Simulation summary

Within HISS, a K-for-Ga substitution in β-Ga2O3 (6-fold O-coordinated Ga site, mean distance 2.00 Å, total magnetic moment 1 μB for q = +1 and 0 μB for q = 0) (remark: the same atoms are lower as another defect; the host also self-traps holes; from an extrapolated curve; such barriers missed their lab check, and real ones can be far lower) is found to have a ΔEb for hole capture, q = 0 (classical, from potential energy curves along the configuration coordinate) of 0.03 eV.
A Ga atom (bonded to 4 O at 1.82 to 1.89 Å) in amorphous In-Ga-Zn-O (In:Ga:Zn = 1:3:6) (quenched structure 8, no defects) was studied in r2SCAN with semicore states (remark: such values missed their lab check; a learned potential made the glass), where its C_Q(⁷¹Ga) equals -10.1 MHz.